Simulation summary

orthorhombic MnAlSi2 (Pnma, orthorhombic) by r²SCAN -> magnetic moment 0.0 μB/atom
orthorhombic Mn2Ni2H (Cmce, orthorhombic) by r²SCAN -> ρ 7.35 g/cm^3, energy relative to competing phases 35 meV per atom, E_coh 3.82 eV/atom, DOS at EF 0.35 per eV per atom
Ni2O(SO4)2·9H2O (P1) by r2SCAN+rVV10 (remark: the magnetic order is undecided) -> largest local moment 1.94 μB, energy by which FM order is favored over the best competing order -4 meV per magnetic atom
orthorhombic InOsO4 (Pnc2, orthorhombic) by r²SCAN -> magnetic moment 0.0 μB/atom
hexagonal Fe8Ni (P6_3/mmc, hexagonal) by r²SCAN -> largest local moment 2.96 μB, net magnetization 2.44 T, magnitude of the spin polarisation of the Fermi-level density of states 52 %, energy by which FM order is favored over the best competing order 109 meV per magnetic atom
cubic Bi (I-43d, cubic) by r2SCAN+rVV10 -> E_f 0.1 eV/atom
tetragonal SrMnO4 (I4_1/a, tetragonal) by r²SCAN -> bulk modulus 78 GPa
orthorhombic MgAl2S4 (Pmn2_1, orthorhombic) by r²SCAN -> magnetic moment 0.0 μB/atom
orthorhombic Ru3Au5 (Pmmn, orthorhombic) by r²SCAN -> atomic volume 16 A^3/atom
triclinic LaYCrO6 (P1, triclinic) by r²SCAN -> magnetic moment 0.0 μB/atom
orthorhombic TiGe (Pnma, orthorhombic), no spin by r²SCAN -> ρ 6.28 g/cm^3, E_coh 4.91 eV/atom, DOS at EF 0.218 per eV per atom; vs experiment: TiGe (orthorhombic, Pmm2): density = 5.86 g/cm³
tetragonal Co6Ni5Zn (P4/mmm, tetragonal) by GGA-PBEsol (remark: the magnetic order is undecided) -> largest local moment 1.69 μB, net magnetization 1.09 T, magnitude of the spin polarisation of the Fermi-level density of states 64 %, energy by which FM order is favored over the best competing order 3 meV per magnetic atom
monoclinic FeTiO3F (P2_1, monoclinic) by r2SCAN+U -> calculated Eg (direct) 2.55 eV
MgZnBeO3 (Cmc21) by r²SCAN -> energy relative to competing phases 63 meV per atom
Fe2AlS4 (R3m) by r²SCAN -> ρ 3.56 g/cm^3, energy relative to competing phases 34 meV per atom, E_coh 4.30 eV/atom, DOS at EF 0.57 per eV per atom
triclinic Li2IrTeSe5 (P-1, triclinic) by HSE -> ρ 6.03 g/cm^3
triclinic ordered BiSb1.5P1.5 (P-1, triclinic) by r2SCAN+rVV10 -> ρ 6.49 g/cm^3, energy relative to competing phases 31 meV per atom, E_coh 2.99 eV/atom, DOS at EF 0.08 per eV per atom
triclinic Gd3Y13O24 (P1, triclinic) by HSE -> calculated energy gap 5.5 eV
Ba2Sc2Se5 (Ima2) by r²SCAN -> atomic volume 31 A^3/atom
monoclinic Bi2ZnFeTe5 (P2/c, monoclinic) by r2SCAN+rVV10 -> E_f -0.2 eV/atom
hexagonal Ba3RhSe5 (P-62c, hexagonal) by r²SCAN -> ρ 5.90 g/cm^3, energy relative to competing phases 98 meV per atom, E_coh 4.35 eV/atom
monoclinic Ag4CdFe2TiO8 (C2/m, monoclinic) by r²SCAN -> E_f -1.3 eV/atom
CuHgPCl (I41/amd) by r2SCAN+rVV10 -> E_f -0.3 eV/atom
monoclinic Ti3W (P2_1/m, monoclinic) by r²SCAN -> shear modulus G 48 GPa, Young modulus 128 GPa